Calculated properties

[DFT-r2SCAN] PdPtSi in Pnma, (210) face: γ_surf = 1.45 J m⁻²
[r²SCAN+rVV10] CaMg2Cl6 in P-31m, (0001) face: valence band maximum below the vacuum level = 8.41 eV
[r²SCAN+rVV10] SrSi2O5 in Pmn21: total magnetic moment per atom = 0.00 Bohr magnetons per atom
[HSE06+D3] Cs2Ba2Mg3(CO3)6 in R-3: average volume per atom = 13.3 Å³/atom
[VASP (PBEsol with hybrid band edges)] Al/N co-doped 4H-SiC (N_Al = 10^19.5 cm⁻³, N_N = 10^19 cm⁻³, T_growth = 2200 °C, anion share = 0.7) (remark: in holes, at the solubility limit): log10 of the doping limit in cm⁻³ = 17.46
[vdW-DF3-opt2] Pb3(BO3)2 in C2/m: enthalpy of formation = -1.86 eV atom⁻¹
[DFT-r2SCAN] ScOF in Fdd2: modulus of elasticity in shear = 77 GPa, modulus of elasticity in tension = 198 GPa
[r²SCAN+rVV10] SrInIO6 in P312, (11-20) face: semilocal ionization energy = 7.87 eV, χ (semilocal DFT) = 4.74 eV
[DFT-r2SCAN] NaScGe2O6 in C2/c: density ρ = 4.13 g/cm³, formation energy ΔEcp relative to the most competing phases = -29 meV/atom, cohesive energy = 5.42 eV atom⁻¹
[our DFT code (PBE)] Ni Σ5(100) twist with Si and Ta: grain boundary energy = 0.553 J m⁻², segregation energy E_seg = -0.534 eV per solute, embrittlement potency = -0.116 eV per solute
[VASP (HSE06 on PBE+U geometries)] Ca in 10 nm of Ga20In16N36: trap energy measured from the top of the valence band = 0.4797 eV, activation energy for electron capture = 0.390 eV, log10(τ_SRH) = -4.77 s, log₁₀ of the internal quantum efficiency ηi at J = 10 A/cm² = 1.91 %
[DFT-r2SCAN] Ba2Pd2Zn in C2/c, (110) surface: γ_surf = 0.51 J m⁻²